First-principles data

monoclinic AsBiLu2O8 (C2) by r2SCAN → electron effective mass 0.54 electron masses
In (R-3m) by HSE06 → density of states within about 0.2 eV of the Fermi level 0.418 states/eV per atom
tetragonal AtH2Na3 (I4/mmm) by AM05 → theoretical band gap 3.21 eV
tetragonal Cu2SrTe2 (I4/mmm) by optPBE-vdW → formation energy -0.64 eV per atom
tetragonal C3Nb2V (P4/mmm) by PBEsol+DMFT → largest lasting moment of a d shell in the paramagnet 0.222 μB, largest instantaneous moment of a d shell 1.789 μB, mass enhancement of the quasiparticles 1.184
CaCd5As4 (P-3m1) by LDA → volume 22.1 Å³ per atom
La2Ge2Se (R-3m), at 4 GPa by HSE06 → density of states within about 0.2 eV of the Fermi level 0.242 states/eV per atom
tetragonal Ag2LaY (P4/mmm) by HSE06 → theoretical band gap 0.00 eV